Ag₃Ta₇O₁₉ (No. 176) by r2SCAN with spin-orbit coupling -> spin splitting at the valence edge in r2SCAN 0.000 meV, linear coefficient of the valence edge's spin splitting in r2SCAN 0.00 eV Å, share of Rashba's pattern in the valence edge's spins in r2SCAN 0.00 %, spin splitting at the conduction edge in r2SCAN 0.000 meV, linear coefficient of the conduction edge's spin splitting in r2SCAN 0.00 eV Å